Simulation summary

compound  system  theory  remark  result
O vacancy near the interface of ZrO2/SiO2 on the (001) surface of Si  1.8 Å deep in a-ZrO2, measured from interface 3, the 2nd SiO2/ZrO2 interface, 3-fold Zr-coordinated site  DFT-HSE06  one site in one model  net spin magnetic moment in charge state +1 1 μ_B; smallest Zr-Zr interatomic distance across the vacant site (charge state +1) 3.36 Å; peak single-atom spin from Hirshfeld population analysis, on Zr, in the +1 charge state 0.32 μ_B
O vacancy plus F close to the interface between orthorhombic-phase Hf0.5Zr0.5O2(100) and amorphous SiO2  in o-Hf0.5Zr0.5O2, 5.9 Å away from interface 1  DFT-HSE06  one site in one model  net spin magnetic moment in charge state +1 0.00 μ_B; nearest-neighbor distance of the F atom, to Zr, charge state +1 2.148 Å; intrinsic atomic orbital (IAO) partial charge of F in charge state +1 -0.50 e
N3≡Ga• + OH near the polar-face SiO2/Al0.25Ga0.75N interface  interface 1: metal-face Al0.25Ga0.75N(0001)/SiO2, 0.5 Å into Al0.25Ga0.75N  DFT-HSE06  one site in one model; the passivant also bonds to other atoms  net spin magnetic moment in charge state 0 0.00 μ_B
interstitial H atom close to the interface of amorphous HfO2 with single-layer WSe2  0.4 Å from interface 2 on the monolayer WSe2 side, q = +1: bonded to 1 O, q = -1: bonded to 1 Hf  HSE06+D3(BJ)  one site in one model  net spin magnetic moment in charge state 0 1 μ_B; nearest-neighbor distance of the H atom, to Se, charge state 0 1.554 Å; intrinsic atomic orbital (IAO) partial charge of H in charge state 0 0.00 e; peak single-atom spin from Hirshfeld population analysis, on W, in the 0 charge state 0.56 μ_B
near-interface H_i at the In0.5Ga0.5As(110)/Al2O3 interface  8.0 Å into the In0.5Ga0.5As from interface 2, the lower (110) face of In0.5Ga0.5As against Al2O3, bonded to 1 As at charge +1, bonded to 1 Ga at charge -1  DFT-HSE06  one site in one model  net spin magnetic moment in charge state +1 0.00 μ_B; nearest-neighbor distance of the H atom, to As, charge state +1 1.532 Å; intrinsic atomic orbital (IAO) partial charge of H in charge state +1 -0.04 e
defect complex of Al_In and F near the interface of amorphous HfO2 on amorphous In2O3  distance from interface 1 into the amorphous In2O3: 0.3 Å  DFT-HSE06  one site in one model; its depth differs with its charge  net spin magnetic moment in charge state 0 1 μ_B; peak single-atom spin from Hirshfeld population analysis, on O, in the 0 charge state 0.47 μ_B
S_C defect near the polar-face SiO2/4H-SiC interface  4H-SiC(0001)/SiO2, Si face, interface 1, 1.2 Å inside the SiC, site coordination 4 Si  DFT-HSE06  one site in one model  net spin magnetic moment in charge state +2 0.00 μ_B; nearest-neighbor distance of the S atom, to Si, charge state +2 2.194 Å; intrinsic atomic orbital (IAO) partial charge of S in charge state +2 -0.12 e
one HCl molecule on free-standing monolayer 1H-MoS2 with a vacancy of one Mo and all its six S neighbours  in its physisorption well  RPBE-D3(0) on r2SCAN+rVV10 geometries  the molecule can also react with the sheet  magnetic moment from the integrated net spin density 6 μ_B
V_O with NH added near the interface of m-HfO2(001) on a-SiO2  distance from interface 1 into the amorphous SiO2: 6.2 Å  DFT-HSE06  one site in one model  net spin magnetic moment in charge state 0 0.00 μ_B
a Si dangling bond (backed by three O) with Sb in place of the Si near the interface of SiO2 on Si(110)  4.3 Å into the amorphous SiO2 from interface 2  DFT-HSE06  one site in one model  net spin magnetic moment in charge state 0 0.00 μ_B; nearest-neighbor distance of the Sb atom, to O, charge state 0 1.906 Å; intrinsic atomic orbital (IAO) partial charge of Sb in charge state 0 1.58 e
a regular Si-Si bond with added Cl near the interface of SiO2 on Si0.75Ge0.25(001) strained to Si  1.6 Å into the Si0.75Ge0.25 from interface 1  DFT-HSE06  one site in one model; the passivant doesn't stay bonded at the defect; the defect moves or rebonds away from this site; its depth differs with its charge  net spin magnetic moment in charge state +1 0.00 μ_B; nearest-neighbor distance of the Cl atom, to Si, charge state +1 2.062 Å; intrinsic atomic orbital (IAO) partial charge of Cl in charge state +1 -0.23 e
defect complex of N_O and H near the interface of amorphous Al2O3 on amorphous InGaZnO4  distance from interface 2 into the amorphous InGaZnO4: 2.7 Å  DFT-HSE06  one site in one model; the passivant doesn't stay bonded at the defect  net spin magnetic moment in charge state +5 1 μ_B; peak single-atom spin from Hirshfeld population analysis, on N, in the +5 charge state 0.49 μ_B
V_N near the interfaces of Si3N4 on polar-terminated Al0.25Ga0.75N  within amorphous Si3N4, 5.0 Å from interface 1 (Al0.25Ga0.75N (0001), metal face, against Si3N4), 3 Si neighbours at the site  DFT-HSE06  one site in one model  net spin magnetic moment in charge state +1 0.00 μ_B; smallest Si-Si interatomic distance across the vacant site (charge state +1) 2.26 Å
oxygen vacancy with an added hydrogen atom near the interface of SiO2 deposited on the polar faces of GaN  Ga-face (0001) GaN/a-SiO2 interface 1, 5.8 Å into the SiO2  DFT-HSE06  one site in one model  net spin magnetic moment in charge state -1 0.00 μ_B; nearest-neighbor distance of the H atom, to Si, charge state -1 1.467 Å; intrinsic atomic orbital (IAO) partial charge of H in charge state -1 -0.19 e
Hf replacing Si near the interface of HfO2 on Si(001)  0.4 Å on the HfO2 side of interface 2, the lower Si(001)/HfO2 interface, site bonded to 2 O, 2 Si  DFT-HSE06  one site in one model  net spin magnetic moment in charge state +2 0.00 μ_B; nearest-neighbor distance of the Hf atom, to O, charge state +2 1.830 Å; intrinsic atomic orbital (IAO) partial charge of Hf in charge state +2 1.40 e
Sb-for-Si substitution at a Si dangling bond with three N back-bonds near the interface of Si3N4 on polar GaN surfaces  N-face (000-1) GaN/a-Si3N4 interface 2, 1.0 Å into the Si3N4  DFT-HSE06  one site in one model  net spin magnetic moment in charge state -1 1 μ_B; nearest-neighbor distance of the Sb atom, to N, charge state -1 2.124 Å; intrinsic atomic orbital (IAO) partial charge of Sb in charge state -1 0.87 e; peak single-atom spin from Hirshfeld population analysis, on Sb, in the -1 charge state 0.51 μ_B
interstitial B atom in the vicinity of the SiO2/Si3N4 interface  1.1 Å into the amorphous Si3N4 from interface 2, bonded to 1 N + 2 O at charge +3, bonded to 1 N + 1 O + 1 Si at charge -1  DFT-HSE06  one site in one model  net spin magnetic moment in charge state -1 0.00 μ_B; nearest-neighbor distance of the B atom, to O, charge state -1 1.329 Å; intrinsic atomic orbital (IAO) partial charge of B in charge state -1 0.13 e
one Cl atom on suspended graphene containing a double vacancy with its 4 rim C atoms replaced by N  at the TS for diffusion through the layer  rev-vdW-DF2 on r2SCAN+rVV10 geometries  the spin state depends on the k-mesh  magnetic moment from the integrated net spin density 0.91 μ_B
interstitial B near the a-SiO2/a-InGaZnO4 interface  distance to interface 2 = 0.6 Å, in a-SiO2, CN(O) = 3 at q = +3, CN(O) = 3 at q = +1  DFT-HSE06  one site in one model  net spin magnetic moment in charge state +2 1 μ_B; nearest-neighbor distance of the B atom, to O, charge state +2 1.321 Å; intrinsic atomic orbital (IAO) partial charge of B in charge state +2 0.38 e; peak single-atom spin from Hirshfeld population analysis, on B, in the +2 charge state 0.53 μ_B
interstitial O near the interface of Al2O3 on GaN(0001)  5.9 Å into the GaN from interface 1, the Ga face, (0001), of GaN against Al2O3, bonded to 4 Ga at charge +2, bonded to 3 Ga + 1 N at charge 0  DFT-HSE06  one site in one model; the defect moves or rebonds away from this site  net spin magnetic moment in charge state +1 1 μ_B; nearest-neighbor distance of the O atom, to Ga, charge state +1 1.969 Å; intrinsic atomic orbital (IAO) partial charge of O in charge state +1 -0.70 e; peak single-atom spin from Hirshfeld population analysis, on N, in the +1 charge state 0.38 μ_B
N on O's site near the interface of amorphous Al2O3 on amorphous InGa3Zn2O8  0.2 Å into the amorphous InGa3Zn2O8 from interface 1, at a site bonded to 1 Al + 1 Ga + 1 Zn  DFT-HSE06  one site in one model  net spin magnetic moment in charge state +4 1 μ_B; nearest-neighbor distance of the N atom, to O, charge state +4 1.132 Å; intrinsic atomic orbital (IAO) partial charge of N in charge state +4 0.06 e; peak single-atom spin from Hirshfeld population analysis, on N, in the +4 charge state 0.47 μ_B
As on Ga's site near the interface of pseudomorphic In0.5Ga0.5As on InP(001)  5.2 Å into the In0.5Ga0.5As from interface 1, at a site bonded to 4 As  DFT-HSE06  one site in one model  net spin magnetic moment in charge state +2 0.00 μ_B; length of the shortest bond formed by the As atom, with As, in the +2 charge state 2.483 Å; intrinsic atomic orbital (IAO) partial charge of As in charge state +2 0.33 e
W_Hf near the amorphous HfO2/WS2 monolayer heterointerface  2.2 Å from interface 1 in a-HfO2, coordinated by 7 O  HSE06+D3(BJ)  one site in one model; its depth differs with its charge  net spin magnetic moment in charge state +2 0.00 μ_B; nearest-neighbor distance of the W atom, to O, charge state +2 1.770 Å; intrinsic atomic orbital (IAO) partial charge of W in charge state +2 2.00 e
1H-MoS2 monolayer (free-standing) with two nearest-possible S vacancies on opposite faces, plus one P atom  at the TS for diffusion through the layer  HSE06-D3(BJ) on r2SCAN+rVV10 geometries  bonds of the sheet break open  magnetic moment from the integrated net spin density 3 μ_B; computed zone-center energy gap in a periodic sheet of 79 atoms 0.57 eV